DFT results

Calculations on a zinc atom occupying a lithium lattice site (ZnLi) (site 4 of 6) in Li11Mg [P-6m2] (1/44 substitution) with PBEsol yield a substitution energy E_sub of -0.11 eV.
With PBE, we obtain for Cd substituting for In in CuPt-ordered InGaSb2 [R3m] (1 in 7) a substitution energy E_sub of 0.40 eV.